Simulation summary

Al1 Ca1 Ga1 Zn2(100) surface [Imm2], thickness t = 8.1 Å | GGA-PBEsol | work function φ 3.91 eV
ordered GeS0.5Te0.5 [R3m] | WC | calculated width of the largest electronic gap close to EF 0.304 eV | calculated E_gap (HOMO-LUMO) 0.304 eV
CsMnBiCl6 [P312] | r²SCAN (remark: doubtful) | harmonic average of the effective mass of holes over crystal directions 4.910 m_0
Cs2 I3 K1(10-10) surface [P-3m1], thickness t = 13.6 Å | EV93 | ionization potential 5.04 eV
ordered Mg0.25Cd0.75Se [P-43m] | SCAN | formation energy -0.88 eV/atom
Bi1 Os1 Se1(010) surface [P21/c], thickness t = 12.8 Å | TPSS | calculated band-gap energy 0.15 eV
Al6 As2 P1 Sb3 [Cm] | r²SCAN | calculated band-gap energy 1.20 eV
Bi1 O7 Sb1 Si2 [C2] | SevenNet-0+D3(BJ) (machine-learned potential) | formation energy -2.17 eV/atom